DFT results

Compound, Space group, System, Functional, Remark, Highest zone-center phonon [cm⁻¹]
orthorhombic Ca2CdAsSb, Cmc2_1, -, SevenNet-0 (machine-learned potential), without LO-TO splitting, 181
trigonal MgCd2S3, P3m1, (0001) in-plane biaxial strain of -3%, r2SCAN meta-GGA, without LO-TO splitting, 393
RhPdZnAl, P4mm, +1.5% uniaxial strain along [110], r2SCAN meta-GGA, without LO-TO splitting, 329
rhombohedral La2Ge2Se, R-3m, +1.5% [0001]/[11-20] shear strain, r2SCAN meta-GGA, without LO-TO splitting, 170
monoclinic TiTeSe4, C2/m, -, r2SCAN+D3(BJ), without LO-TO splitting, 267
FrK2F3, P-3m1, -, PET-MAD-S 1.6 (machine-learned potential), without LO-TO splitting, 249
tetragonal ScPtPd2, P4/mmm, P = 15 GPa, GGA-PBEsol, without LO-TO splitting, 260
orthorhombic Cu6SnWSe4S4, Imm2, (010) in-plane biaxial strain of +1.6%, r2SCAN meta-GGA, without LO-TO splitting, 427
trigonal Pb6SSe4Te, P3m1, -, PET-OMat-S (machine-learned potential), without LO-TO splitting, 190
rhombohedral SrCa2TeO6, R-3, -, HSE06 hybrid DFT, without LO-TO splitting, 730
monoclinic SnPbGe3Si3, Pm, -, r2SCAN meta-GGA, without LO-TO splitting, 394
Hf2TiN2, R3m, -, PET-MAD-S 1.6 (machine-learned potential), without LO-TO splitting, 563
monoclinic ordered Sc0.5In0.25Al0.25N, Pm, -, GGA-PBEsol, without LO-TO splitting, 667
rhombohedral B2NP, R3m, -, SevenNet-l3i5 (machine-learned potential), doubtful: it relaxed to a cell whose proportions differ from the given one's by over 8%; without LO-TO splitting, 1021
rhombohedral ScInSb2Te6, R3m, same cell size and shape as ScBiSb2Te6, rVV10, without LO-TO splitting, 205
rhombohedral NaAgYInI6, R3, "(0001)-plane biaxial strain: +2%, cell clamped out of plane", PET-MAD-S 1.6 (machine-learned potential), without LO-TO splitting, 152